compound & space group & system & functional & bond length H-Te (at the defect, 64-site cell, one k-point) [Å] & net spin moment [μB] \\
\hline
zinc telluride (ZnTe) & No. 216 & point defect $\mathrm{H_{i}}$, C3v-symmetric defect, net charge +1 & r2SCAN meta-GGA & 1.681 & 0 \\